{"formula": "rhombohedral CaZnSn2O6", "sg": "R3", "xc": "r²SCAN", "net moment [μB per atom]": 0.0}
{"formula": "delta-ZnCl2", "measured": "ZnCl2 (phase not stated): refractive index = 1.681 (at 589 nm)", "xc": "r2SCAN+D4 with independent particles and r2SCAN+D4's gap, at long wavelengths", "long-wave birefringence by independent particles": 0.005, "long-wave refractive index by independent particles": 1.79}
{"formula": "tetragonal ordered CdTe0.5Se0.5", "sg": "P-4m2", "xc": "r2SCAN+rVV10", "energy of formation [eV per atom]": -0.6}
{"formula": "trigonal Li2TiCl6", "sg": "P-31m", "xc": "HSE", "calculated least direct gap [eV]": 3.12}
{"formula": "trigonal K2BaO2", "sg": "P-3m1", "xc": "the Bethe-Salpeter equation (on r2SCAN's bands)", "binding energy of the lowest singlet exciton by the Bethe-Salpeter equation [eV]": 0.665, "height of the first bright exciton above the lowest singlet [meV]": 0.000, "separation of the lowest singlet from the first that isn't dark [meV]": 0.000, "total oscillator strength of the first bright exciton [per nm³]": 2.52, "best-polarised oscillator strength of the first bright exciton [per nm³]": 3.8, "height of the lowest singlet exciton above the lowest triplet [meV]": 218.8}
{"formula": "cubic BaTl2Bi", "sg": "Fm-3m", "xc": "GGA-PBEsol", "density [g/cm³]": 9.77, "states at Fermi level [per eV per atom]": 0.82}
{"formula": "LaRh6Si4", "sg": "P-6m2", "xc": "PBEsol with the coupling to phonons", "Sommerfeld coefficient γ [mJ/(mol K²)]": 10.37}
{"formula": "tetragonal Ag2ZnP2O7", "sg": "P4_2/mnm", "xc": "r2SCAN with independent particles and HSE06's gap, at long wavelengths", "long-wave birefringence by independent particles": 0.013, "long-wave refractive index by independent particles": 1.71}
{"formula": "cubic Cs2Ca2W3O12", "sg": "P2_13", "xc": "r²SCAN", "density [g/cm³]": 4.66, "energy above competing phases [meV/atom]": 21, "cohesive energy [eV/atom]": 6.01}
{"formula": "hexagonal SrNiSb", "sg": "P-6m2", "xc": "anisotropic Eliashberg theory in r2SCAN", "superconducting temperature by anisotropic Eliashberg theory in r2SCAN [K]": 0.0}
{"formula": "rhombohedral TlBe2(BO3)F2", "sg": "R32", "xc": "r²SCAN", "net moment [μB per atom]": 0.0}
{"formula": "rhombohedral Rb2K2ZnSb2", "sg": "R-3m", "case": "element: Zn", "xc": "r2SCAN+rVV10", "field gradient Vzz at Zn [10²¹ V/m²]": -14.32, "asymmetry η of the gradient at Zn": 0.00, "quadrupole coupling of ⁶⁷Zn [MHz]": 42.24, "frequency of ⁶⁷Zn's highest NQR line [MHz]": 12.67}